Calculated properties

La2PtSe (space group #194) was studied in PET-OMAD-S (machine-learned potential), where its arithmetic mean of the Voigt and Reuss shear moduli equals 15.90 GPa, its E_Hill equals 44.39 GPa, its C11 equals 85.97 GPa, its C12 equals 59.72 GPa, its C13 equals 60.32 GPa and its C33 equals 115.6 GPa.
The (110) surface of SrY2Te4 (space group Cmcm) (8.3 Å film) was studied in DFT-r2SCAN, where its electron affinity equals 3.51 eV.
Within DFT-HSE06, Au incorporated on the Ag sublattice (Au_Ag) in AgInSe2 (space group #166) (substitution level 1/7) is found to have an average DOS within approximately ±0.4 eV of the Fermi level of 0.159 states/eV per atom.
Within GAM, AgIn2AsSe2(100) surface (space group #119) (4.3 Å slab) is found to have a calculated lowest direct band-gap energy E_dir of 0.323 eV.
K2In2IBr5 (space group P1) was studied in HISS+SOC, where its atomic volume equals 38.2 Å³ per atom.
Ba2In2O5 (space group #12) was studied in DFT-PBEsol (remark: doubtful), where its directional harmonic mean hole mass ⟨1/mh*⟩⁻¹ equals 1.033 m_0.
Within DFT-PBEsol, UNi2Sn(110) surface (space group #225) (4.5 Å slab) is found to have an average DOS within approximately ±0.2 eV of the Fermi level of 1.926 states/eV per atom, a spin polarization near EF of 58.24 % and a max. atomic spin moment ms of 1.608 Bohr magnetons.
Within HSE06+BSE, an isolated sheet of ordered W0.5Mo0.5STe (space group #6) (layer count 1) is found to have a binding energy of the lowest Q = 0 exciton of 0.483 eV and a photon energy of the first optically allowed exciton resonance of 1.490 eV.
Zr2TiNbN4 (space group #99) was studied in MS-PBEl, where its average DOS within approximately ±0.4 eV of the Fermi level equals 0.367 states/eV per atom.
The (100) surface of YGeS (space group I4/mmm) (7.5 Å film) was studied in DFT-HSE06 (remark: doubtful: it includes the strain energy of another functional's geometry), where its E_surf equals 1.03 J/m².
W3Se3S2Te (space group #8) was studied in DFT (LDA), where its calculated Eg equals 0.76 eV.
Within DFT-r2SCAN, Hg substituting for Ga (site 1 of 3) in InGa3As4 (space group Pm) (1 in 12) is found to have a substitutional energy of 1.62 eV.
P incorporated on the Po sublattice (P_Po) in Pb2Bi2S3Po2 (space group #164) (substitution level 1/8) was studied in r²SCAN+rVV10 (remark: doubtful), where its substitutional energy equals 1.25 eV.
Within AM05, TiNiGe2(100) surface (space group #129) (11.0 Å slab) is found to have a WF of 4.18 eV.
The (100) surface of Sr2FeMoO6 (space group I4/m) (5.5 Å film) was studied in DFT-PBEsol, where its average DOS within approximately ±0.2 eV of the Fermi level equals 0.282 states/eV per atom, its spin polarization near EF equals -99.73 % and its max. atomic spin moment ms equals 3.126 Bohr magnetons.
Within AM05, MgZrZn2(110) surface (space group #225) (11.5 Å slab) is found to have an average DOS within approximately ±0.2 eV of the Fermi level of 0.561 states/eV per atom.
Within DFT-r2SCAN, Cs2AgCuBr6 (space group #139) is found to have an a of 7.503 Å and a c-axis length of 11.41 Å.
MnCo4Te6 (space group #148) was studied in DFT-PBEsol (remark: not the ground state), where its E_form equals -0.13 eV per atom.
A neutral Mg-on-Cu antisite in MgH6Cu3O6Cl2 (space group P-3m1) (36-atom cell, from the pure elements) was studied in DFT-r2SCAN, where its E_f equals -4.46 eV.
Sc5GeTe4 (space group #87) was studied in PET-MAD-S 1.6 (machine-learned potential), where its atomic volume equals 24.7 Å³ per atom.
Within DFT-r2SCAN, Si2AsNO (space group P21) is found to have an E_form of -1.15 eV per atom.
MgZr3Co2(110) surface (space group #123) (6.5 Å slab) was studied in DFT-HSE06, where its spin polarization near EF equals 10.17 % and its max. atomic spin moment ms equals 1.586 Bohr magnetons.
CdGa5Al5O16 (space group #8) was studied in DFT-PBEsol, where its K0 equals 185 GPa.
Ta2Pd3 (space group I4/mmm) was studied in DFT-r2SCAN, where its average DOS within approximately ±0.2 eV of the Fermi level equals 0.636 states/eV per atom.